Compound	Space group	Case	Theory	E_surf [J/m2]
Cr3Si-type Zr3Hg	-	(221) slab	r2SCAN	1.89
CuGaTeS	No. 24	(011) slab	r2SCAN+rVV10	0.54
Fe6CoSi	No. 166	(02-21) slab	r2SCAN	2.57
Mg4HgSe5	No. 160	(11-20) slab	r2SCAN	0.46
Ba3Ga3N5	No. 15	(100) slab	r2SCAN	0.62
Li4MgHg3	No. 71	(013) slab	r2SCAN	0.64
In6S7	P21/m	(101) surface	r2SCAN+rVV10	0.45
RuNbO4	I41md	(110) surface	r2SCAN	1.38
Cu2GeTe2Se	No. 36	(001) slab	r2SCAN+rVV10	0.41
germanium diselenide	No. 122	(101) slab	r2SCAN	0.42
Y2Hf2N3	No. 12	(20-1) slab	r2SCAN	1.91
Li2CuSn2	No. 141	(103) slab	r2SCAN+rVV10	0.90